Simulation summary

Task: estimate the DFT-r2SCAN result for Au in an interstitial position (Au_i) in 4H-SiC (4H polytype, charge state +1) (remark: rough, as a distortion around the defect is nearly unstable; its structure depends on the supercell's size).
Answer: minimum principal value of the onsite force-constant tensor Φii of the gold atom 4.3 eV/Å², middle eigenvalue of the on-site force-constant matrix of Au 16.5 eV/Å² and Au self-force constant along the stiffest principal axis 50.7 eV/Å²